DFT results

Crystal; Symmetry; System; Theory; Remark; Result
monoclinic Cu₂HgSiTe₃Se; Cm; -; r2SCAN + spin-orbit coupling; The undoped crystal's own electrons and holes change the coefficient by 10 μV/K or more up to 10¹⁸ per cm³ at 300 K, up to 10¹⁹ at 600 K and up to 10²⁰ at 900 K, and the second set's often at heavier doping and lower temperature too. Those values, of which some even have their sign reversed, hang on the gap, and on giving electrons and holes the same relaxation time. r2SCAN usually makes a gap too narrow. HSE06 gives these bands a gap of 0.59 eV; "intrinsic σ/τ at room temperature 0.21 ×10¹⁸ per Ω m s; intrinsic σ/τ at 600 K 1.1 ×10¹⁸ per Ω m s; intrinsic σ/τ at 900 K 2.7 ×10¹⁸ per Ω m s"
2H-copper(I) aluminate; -; -; r2SCAN; -; "√⟨u²⟩ per Cartesian component for Cu at 0 K 0.045 angstrom; √⟨u²⟩ per Cartesian component for Al at 0 K 0.042 angstrom; √⟨u²⟩ per Cartesian component for O at 0 K 0.048 angstrom"
Cd3O2S; Cc; -; HSE06 + spin-orbit coupling; -; "thermopower S (undoped, best-conducting direction, 600 K) -600 μV/K; thermopower S (undoped, best-conducting direction, 900 K) -442 μV/K; intrinsic thermopower along the second most conductive direction at 600 K -884 μV/K; intrinsic thermopower along the second most conductive direction at 900 K -584 μV/K; zero-doping Seebeck coefficient at 600 K in the third most conductive principal direction -901 μV/K; zero-doping Seebeck coefficient at 900 K in the third most conductive principal direction -601 μV/K"
In7AlSb8; F-43m; at 600 K; r2SCAN+rVV10; -; "cubic force at classical thermal amplitudes (% of harmonic) 26; percent 4-phonon contribution to τ⁻¹ of heat-carrying phonons 31"
BiAsSe3; P21/m; electrons; r2SCAN + spin-orbit coupling; The undoped crystal's own electrons and holes change the coefficient by 10 μV/K or more up to 10¹⁹ per cm³ at 600 K and up to 10²⁰ at 900 K, and the second set's often at heavier doping and lower temperature too. Those values hang on the gap, and on giving electrons and holes the same relaxation time. r2SCAN usually makes a gap too narrow. HSE06 gives these bands a gap of 0.67 eV; "thermoelectric power (TEP) at room temperature with doping of 1e+18 per cubic centimetre -397 μV/K; thermoelectric power (TEP) at room temperature with doping of 1e+19 per cubic centimetre -212 μV/K; thermoelectric power (TEP) at room temperature with doping of 1e+20 per cubic centimetre -96 μV/K; thermoelectric power (TEP) at room temperature with doping of 1e+21 per cubic centimetre -46 μV/K"
SbSe2; C2/m; at 300 K; r2SCAN+rVV10; -; "lattice component of thermal conductivity (κl) 1.8 W/mK; κ_lat without phonon-isotope scattering 1.8 W/mK; polycrystalline lattice thermal conductivity (100 nm grain size) 1.4 W/mK; lattice component of thermal diffusivity 1.2 mm²/s; isochoric volumetric heat capacity 1.41 MJ/(m³ K); heat-capacity-weighted relative anharmonic linewidth (% of phonon frequency) 5.4"
monoclinic CaTa₂O₃(PO₄)₂; C2/c; temp. 600 K; r2SCAN; -; "lattice component of thermal conductivity (κl) 1.9 W/mK; κ_lat without phonon-isotope scattering 1.9 W/mK; polycrystalline lattice thermal conductivity (100 nm grain size) 1.7 W/mK; lattice component of thermal diffusivity 0.70 mm²/s; isochoric volumetric heat capacity 2.76 MJ/(m³ K); heat-capacity-weighted relative anharmonic linewidth (% of phonon frequency) 4.8"
monoclinic LiCaAlN₂; P2₁/c; positive charge carriers (holes); HSE06 + spin-orbit coupling; -; "thermoelectric power (TEP) at 600 K with doping of 1e+18 per cubic centimetre 760 μV/K; thermoelectric power (TEP) at 600 K with doping of 1e+19 per cubic centimetre 562 μV/K; thermoelectric power (TEP) at 600 K with doping of 1e+20 per cubic centimetre 366 μV/K; thermoelectric power (TEP) at 600 K with doping of 1e+21 per cubic centimetre 183 μV/K"